Simulation summary

When orthorhombic Mg7NaK6H8F13 (Pmm2) is calculated with r²SCAN, without spin-orbit coupling, at 300 K, the conduction-band density of states effective mass is 0.87 m_e and the hole density-of-states effective mass is 1.20 m_e.

When rhombohedral AgSbS2(10-11) surface (R-3) is calculated with r²SCAN+rVV10, the E_surf is 0.35 J m⁻².

We ran r²SCAN+rVV10 on orthorhombic Ga2CdGeAs4(110) surface (Pmn21) and found that its E_surf is 0.64 J m⁻².

When triclinic TaHg4Bi2F12 (P1) is calculated with r²SCAN+rVV10, the ΔR between polarizations at 633 nm is 71 points.